Computed values

Si substituting for C close to the interface between SiO2 and 4H-SiC(11-20), site coordinated to 4 Si in the 4H-SiC layer, at a distance of 2.0 Å from interface 1 by TASK (remark: one site in one model; includes a wider rearrangement of the stack; the same calculation in HSE06 missed its lab check) → E(+2/+1) − EV in terms of the 4H-SiC valence band edge 0.44 eV, E(+1/0) − EV in terms of the 4H-SiC valence band edge 0.32 eV